ThLi2N2 [P-3m1, trigonal] | r²SCAN | calculated minimum direct band gap 2.77 eV